{"formula": "Na3CaCrRe3B8P16(11-20) surface", "sg": "#160", "case": "spin-paired calculation", "xc": "r2SCAN", "surface formation energy [J m-2]": 1.68}
{"formula": "Ta7Co8AlGe8", "sg": "#216", "xc": "r2SCAN", "volume per atom [Å³/atom]": 15.1}